Simulation summary

* Ac4AlTe3 (space group #221): r2SCAN+rVV10 interband ε2 (0.5 eV) 43, interband ε2 (0.75 eV) 27, interband ε2 (1 eV) 24, interband ε2 (1.25 eV) 13, interband ε2 (1.5 eV) 8.6, interband ε2 (2 eV) 7.5
* CoPt2Te6 (space group #162): r2SCAN+rVV10 interband ε2 (0.5 eV) 15, interband ε2 (0.75 eV) 34, interband ε2 (1 eV) 30, interband ε2 (1.25 eV) 31, interband ε2 (1.5 eV) 32, interband ε2 (2 eV) 24
* SrCaLa2Se4 (space group #10): r2SCAN+rVV10 interband ε2 (0.5 eV) 1.8, interband ε2 (0.75 eV) 7.9, interband ε2 (1 eV) 3.1, interband ε2 (1.25 eV) 1.4, interband ε2 (1.5 eV) 1.2, interband ε2 (2 eV) 2.0
* EuPdP (space group #194): DFT (r2SCAN) interband ε2 (0.5 eV) 22, interband ε2 (0.75 eV) 33, interband ε2 (1 eV) 27, interband ε2 (1.25 eV) 13, interband ε2 (1.5 eV) 10, interband ε2 (2 eV) 10
* Pt9AgSn2 (space group #123): DFT (r2SCAN) interband ε2 (0.5 eV) 46, interband ε2 (0.75 eV) 46, interband ε2 (1 eV) 32, interband ε2 (1.25 eV) 31, interband ε2 (1.5 eV) 46, interband ε2 (2 eV) 35
* Hf6AuSb2 (space group P-62m): DFT (r2SCAN) interband ε2 (0.5 eV) 34, interband ε2 (0.75 eV) 30, interband ε2 (1 eV) 27, interband ε2 (1.25 eV) 28, interband ε2 (1.5 eV) 29, interband ε2 (2 eV) 20
* Sr2MnCrO6 (space group #225): r2SCAN+U interband ε2 (3 eV) 6.3, interband ε2 (5 eV) 4.9
* Ca2MgGa3 (space group #8): DFT (r2SCAN) interband ε2 (3 eV) 14, interband ε2 (5 eV) 4.8
* Rh3Si4 (space group #62): DFT (r2SCAN) interband ε2 (3 eV) 16, interband ε2 (5 eV) 11
* Sr2PtCuGa4 (space group #38): DFT (r2SCAN) interband ε2 (3 eV) 11, interband ε2 (5 eV) 5.0
* Y6GeC2Se3 (space group #12): DFT (r2SCAN) interband ε2 (0.5 eV) 9.0, interband ε2 (0.75 eV) 7.4, interband ε2 (1 eV) 8.1, interband ε2 (1.25 eV) 8.1, interband ε2 (1.5 eV) 8.3, interband ε2 (2 eV) 8.5
* Ta6WRu5 (space group #71): DFT (r2SCAN) interband ε2 (0.5 eV) 91, interband ε2 (0.75 eV) 47, interband ε2 (1 eV) 30, interband ε2 (1.25 eV) 23, interband ε2 (1.5 eV) 23, interband ε2 (2 eV) 25
* Cu2Au8Ge (space group Immm): DFT (r2SCAN) interband ε2 (3 eV) 9.8, interband ε2 (5 eV) 5.6
* Ba2Rh2Ir3B4 (space group #69): DFT (r2SCAN) interband ε2 (0.5 eV) 19, interband ε2 (0.75 eV) 16, interband ε2 (1 eV) 19, interband ε2 (1.25 eV) 25, interband ε2 (1.5 eV) 22, interband ε2 (2 eV) 15
* Ca2PdSn3 (space group #8): DFT (r2SCAN) interband ε2 (3 eV) 14, interband ε2 (5 eV) 5.5
* Rh4CuGa5 (space group P4/mmm): DFT (r2SCAN) interband ε2 (0.5 eV) 38, interband ε2 (0.75 eV) 36, interband ε2 (1 eV) 44, interband ε2 (1.25 eV) 41, interband ε2 (1.5 eV) 25, interband ε2 (2 eV) 18
* LaScCu2 (space group #166): DFT (r2SCAN) interband ε2 (0.5 eV) 50, interband ε2 (0.75 eV) 35, interband ε2 (1 eV) 39, interband ε2 (1.25 eV) 30, interband ε2 (1.5 eV) 22, interband ε2 (2 eV) 18
* TiNb4Mo (space group #164): DFT (r2SCAN) interband ε2 (0.5 eV) 161, interband ε2 (0.75 eV) 54, interband ε2 (1 eV) 24, interband ε2 (1.25 eV) 18, interband ε2 (1.5 eV) 17, interband ε2 (2 eV) 18
* CaY2CSb (space group #123): DFT (r2SCAN) interband ε2 (3 eV) 9.0, interband ε2 (5 eV) 7.9
* Ba2Rh3PtSn4 (space group #115): DFT (r2SCAN) interband ε2 (3 eV) 7.2, interband ε2 (5 eV) 6.7
* Na3Tl5 (space group #139): DFT (r2SCAN) interband ε2 (3 eV) 3.1, interband ε2 (5 eV) 3.0
* BaMgAl (space group #139): DFT (r2SCAN) interband ε2 (3 eV) 8.9, interband ε2 (5 eV) 3.6
* TiAl3-type Pd3Tl: DFT (r2SCAN) interband ε2 (0.5 eV) 20, interband ε2 (0.75 eV) 19, interband ε2 (1 eV) 24, interband ε2 (1.25 eV) 29, interband ε2 (1.5 eV) 29, interband ε2 (2 eV) 19
* SrAu2ZnGe (space group #44): DFT (r2SCAN) interband ε2 (0.5 eV) 10, interband ε2 (0.75 eV) 25, interband ε2 (1 eV) 16, interband ε2 (1.25 eV) 16, interband ε2 (1.5 eV) 25, interband ε2 (2 eV) 26